Computed values

## chalcopyrite InAuTe2
MACE-MPA-0 (machine-learned potential) results
lowest q = 0 optical phonon frequency ν_opt (minus sign if imaginary): 21.42 cm⁻¹

## MgCd2Zn3S6 (Cm)
DFT-PBEsol results
lowest q = 0 optical phonon frequency ν_opt (minus sign if imaginary): 47.04 cm⁻¹
relative permittivity εr (electronic contribution, averaged over directions): 5.839
zero-frequency electronic refractive index (directional average): 2.416